First-principles data

rVV10 predicts that Sn3GeS2Se6 in Pm has a formation energy referenced to the Pmn21 phases of Sn₂SSe₃ and Ge₂SSe₃ of 8.014 meV/atom. rVV10 gives ordered Sn₀.₅Ge₀.₅S₀.₅Se₁.₅ in Pm, no. 6 a formation energy referenced to the Pmn21 phases of Sn₂SSe₃ and Ge₂SSe₃ of 15.23 meV/atom.